DFT results

According to r²SCAN, Ir_Si in alpha-quartz silica (net spin 2 μB at charge -3 and 1 μB at charge -4) (remark: the spin is unsure; an unsure charge correction; such barriers missed their lab check, and real ones can be far lower) has a classical capture barrier from the configuration-coordinate curves (electron capture at charge -3) of 0.23 eV and a Marcus capture barrier (electron capture at charge -3) of 0.22 eV.
According to a collision-limit estimate on PBE0-D3(BJ), the gas-phase reaction Sr(hfac)2 → Sr(hfac) + hfac (hfac: hexafluoroacetylacetonato) (remark: not checked against measurements) has a log10 of an upper bound on the high-pressure rate constant in s⁻¹ (200 °C) of -35.2, a log10 of an upper bound on the high-pressure rate constant in s⁻¹ (300 °C) of -25.4 and a log10 of an upper bound on the high-pressure rate constant in s⁻¹ (400 °C) of -18.5.
At the DD-PBE0 on HSE06 geometries level, the Pt_Si–B_Si pair in diamond cubic silicon (charge 0, spin 1/2, about C3v symmetry, nucleus: Si with 3 Si at 2.37 to 2.39 Å and 1 Pt at 2.38 Å, 3.9 Å from the atom with the most spin, mean of 3 alike) shows a net spin on the atom (in its Voronoi cell) of 0.036 electrons.
According to rev-vdW-DF2, Ir(CO) adsorbed on the Al/Ir-terminated IrAl(110) surface has a shortest bond from adsorbate Ir to surface Al of 2.38 Å, a shortest bond from adsorbate Ir to surface Ir of 2.73 Å, a Ir-C bond length within the adsorbate of 1.86 Å and a C-O bond length within the adsorbate of 1.16 Å.
At the HISS level, threefold-coordinated Si atom bonded to two Si and one O, close to the interface of HfO2/SiO2 on Si(001) (0.6 Å into the Si from interface 1, the upper (001) face of Si against SiO2, total charge +1, reaction: Si-H + H in a bond of the channel → bare Si + H2) (remark: one path at one site in one model; the same calculation in HSE06 missed its lab check) shows an energy of the transition state relative to the neutral dangling bond alone, H2 in the gas and a hole at the valence edge of Si of 0.32 eV and an energy of the final state relative to the neutral dangling bond alone, H2 in the gas and a hole at the valence edge of Si of -0.46 eV.
According to GGA-PBEsol, randomly placed Al vacancies in Al2Ti (space group Cmmm) (6.2 per 100 lattice sites, or 9% of the Al sites) has a density of 3.50 g/cm³ and a volume change from the perfect crystal with as many sites (uncertain by 0.5 points or more) of -1.5 %.
According to ωB97M-V without VV10//ωB97X-D3(BJ), gaseous pyrazole has a dipole moment of 2.29 D and a mean static electronic polarizability of 7.21 Å³.
According to HSE06 on r2SCAN geometries, an O atom (bonded to 1 In, 1 Ga and 2 Zn; 3.52 Å from the defect) at interstitial H (charge -1; as a hydroxyl; nearest metals Ga at 2.4 Å, Zn at 2.6 Å, In at 2.7 Å, In at 2.7 Å and Zn at 3.0 Å) in a-InGaZnO (In:Ga:Zn = 1:3:6) (remark: such values missed their lab check; a learned potential made the glass; metals trap two of the electrons, and in HSE06 such forms are almost never as stable as charge +1; the sign means little, as η is near 1) has a quadrupole coupling C_Q of ¹⁷O of 3.89 MHz.
According to PBEsol + Kubo-Greenwood, osmium atoms randomly occupying aluminum lattice sites in OsAl (space group Pm-3m) (6.1 per 100 lattice sites, or 12% of the Al sites, atoms at rest, averaged over directions) (remark: not checked against measurements; run without spin, though such a defect may be magnetic; spin-orbit coupling, which is left out, would probably raise it) has a residual resistivity of 50.4 μΩ cm and a residual resistivity per defect concentration of 8.2 μΩ cm per % of sites.
At the PBE0-D3(BJ)//ωB97X-D3(BJ) level, the gas-phase dissociative ionization e⁻ + ZrCl3(OSiMe3) → ZrCl3⁺ + OSiMe3 + 2 e⁻ (remark: not checked against measurements) shows a thermochemical threshold energy at 0 K of 13.47 eV.
According to DLPNO-CCSD(T)/CBS//B3LYP-D4 plus ωB97M-V/SMD solvation, the aqueous cleavage of the Si-N bond of SiF3-NHSiH3 (a cluster model of silicon nitride) by HCl (3 further explicit waters, etchant at 1 mol/L, its parts already together, an alternative to the lowest path found, associative path) (remark: this method missed its lab check; ωB97M-V's Si-N barriers are far below those from measured etch rates) has a Gibbs energy barrier at 25 °C (largest rise from the reactants or any minimum reached first) of 65.4 kJ/mol.
At the LAK on r2SCAN geometries level, a Zn atom (bonded to 4 O; 3.45 Å from the defect) at an O vacancy (charge 0; the missing O was bonded to 1 In and 3 Zn; nearest metals Zn at 1.8 Å, Zn at 1.8 Å, Zn at 1.8 Å, In at 2.2 Å and Zn at 3.1 Å) in non-crystalline In-Zn oxide of metal composition In:Zn = 1:3 (remark: such values missed their lab check; a learned potential made the glass; includes a lasting rearrangement of the glass) shows a quadrupole coupling C_Q of ⁶⁷Zn of -14.1 MHz.
At the r²SCAN level, a free-standing (11-20) nanofilm (thickness 1.76 nm) of TaN (tantalum nitride) (space group P-6m2) (12 atomic layers) (remark: magnetic here, unlike the bulk, perhaps spuriously) shows a largest atomic magnetic moment of 0.45 μB, a lowest atomic magnetic moment (negative if opposed to the largest) of 0.00 μB and a net sum of the atomic magnetic moments (per 24-atom cell) of 1.10 μB.
At the ωB97M-V//ωB97X-D3(BJ) level, gaseous AlH2 (name: aluminium dihydride) shows a Al 3p share of the orbital emptied by vertical ionization of 52 %, a Al 3s share of the orbital emptied by vertical ionization of 24 %, a H 1s share of the orbital emptied by vertical ionization of 17 %, a share of the orbital emptied by vertical ionization that lies outside the free atoms' occupied shells of 7 % and a root-mean-square radius of the orbital emptied by vertical ionization of 1.7 Å.
At the RPBE on rescaled PBEsol geometries level, the step along [-111] on the (211) surface of Mo (space group Im-3m) (unreconstructed, one layer high, from the vicinal (312) surface with terraces 6.6 Å wide) (remark: the same calculation in r2SCAN+rVV10 missed its lab check) shows a step formation energy per period of 166 meV and a step formation energy per length of 60.5 meV/Å.
According to HSE, Sb_Ge in argutite (germania) (charge +1) has an on-site force constant of Sb (softest direction) of 36.1 eV/Å², an on-site force constant of Sb (intermediate direction) of 40.8 eV/Å² and an on-site force constant of Sb (stiffest direction) of 58.3 eV/Å².